With LAK on r2SCAN geometries, we obtain for an O atom (bonded to 3 In; 3.33 Å from the defect) at an O vacancy holding one H (charge +1; as H on metal; the missing O was bonded to 3 In and 1 Ga; nearest metals Ga at 2.0 Å, In at 2.1 Å, In at 2.2 Å, In at 2.4 Å and In at 3.6 Å) in non-crystalline In-Ga oxide of metal composition In:Ga = 3:1 (remark: such values missed their lab check; a learned potential made the glass) a ¹⁷O NMR quadrupolar coupling parameter C_Q of 5.15 MHz.